{"compound": "Fe2Co2NiAl", "space_group": "P-3m1", "method": "DFT (r2SCAN)", "modulus of rigidity [GPa]": 100, "E [GPa]": 254}
{"compound": "RuAsS", "space_group": "P2_1", "method": "r2SCAN+rVV10", "modulus of rigidity [GPa]": 99, "E [GPa]": 245}
{"compound": "MgTaRu2", "space_group": "Fm-3m", "method": "DFT (r2SCAN)", "modulus of rigidity [GPa]": 96, "E [GPa]": 251}
{"compound": "Li2Cu3Ge", "space_group": "R-3m", "method": "r2SCAN+rVV10", "modulus of rigidity [GPa]": 44, "E [GPa]": 112}
{"compound": "Mn2Ge3O8", "space_group": "P4332", "method": "r2SCAN+U", "modulus of rigidity [GPa]": 49, "E [GPa]": 132}
{"compound": "ordered CdPbAs1.5P0.5", "space_group": "C2", "method": "r2SCAN+rVV10", "modulus of rigidity [GPa]": 22, "E [GPa]": 58}
{"compound": "NaYI4", "space_group": "P2/c", "method": "DFT (r2SCAN)", "modulus of rigidity [GPa]": 5, "E [GPa]": 12}
{"compound": "Bi16Sc15NbO48", "space_group": "P1", "method": "DFT (r2SCAN)", "modulus of rigidity [GPa]": 43, "E [GPa]": 110}
{"compound": "mitrofanovite Pt3Te4", "method": "r2SCAN+D4", "modulus of rigidity [GPa]": 34, "E [GPa]": 86}
{"compound": "Mo2O5", "space_group": "I-4", "method": "DFT (r2SCAN)", "modulus of rigidity [GPa]": 69, "E [GPa]": 181}
{"compound": "RbAu3Ge2", "space_group": "Pmmn", "method": "DFT (r2SCAN)", "modulus of rigidity [GPa]": 15, "E [GPa]": 41}
{"compound": "NaLiTe", "space_group": "P4/nmm", "method": "r2SCAN+rVV10", "modulus of rigidity [GPa]": 16, "E [GPa]": 41}
{"compound": "LuFe6Sn6", "space_group": "P6/mmm", "method": "DFT (PBEsol)", "modulus of rigidity [GPa]": 70, "E [GPa]": 177}
{"compound": "ScRuAl", "space_group": "P4/nmm", "method": "DFT (r2SCAN)", "modulus of rigidity [GPa]": 78, "E [GPa]": 191}
{"compound": "NiNb4Se8", "space_group": "P63/mmc", "method": "DFT (r2SCAN)", "modulus of rigidity [GPa]": 49, "E [GPa]": 118}
{"compound": "SrLaAuSi3", "space_group": "Fmmm", "method": "DFT (r2SCAN)", "modulus of rigidity [GPa]": 56, "E [GPa]": 137}
{"compound": "Sc4PS2", "space_group": "Cmcm", "method": "r2SCAN+rVV10", "modulus of rigidity [GPa]": 51, "E [GPa]": 132}
{"compound": "Cs2In2Sb3", "space_group": "P21/c", "method": "r2SCAN+rVV10", "modulus of rigidity [GPa]": 12, "E [GPa]": 31}
{"compound": "Ca5(BO3)3F", "space_group": "Cm", "method": "DFT (r2SCAN)", "modulus of rigidity [GPa]": 37, "E [GPa]": 97}
{"compound": "TiAg3", "space_group": "P4/nmm", "method": "DFT (r2SCAN)", "modulus of rigidity [GPa]": 36, "E [GPa]": 97}
{"compound": "IrZn16Sn15As24N8", "space_group": "P1", "method": "DFT (r2SCAN)", "modulus of rigidity [GPa]": 38, "E [GPa]": 99}
{"compound": "Li2In2SiSe6", "space_group": "Cc", "method": "r2SCAN+rVV10", "modulus of rigidity [GPa]": 17, "E [GPa]": 42}
{"compound": "BaP2", "space_group": "P21/c", "method": "r2SCAN+rVV10", "modulus of rigidity [GPa]": 24, "E [GPa]": 60}
{"compound": "Ba3Sn5", "space_group": "Cmcm", "method": "DFT (PBEsol)", "modulus of rigidity [GPa]": 20, "E [GPa]": 50}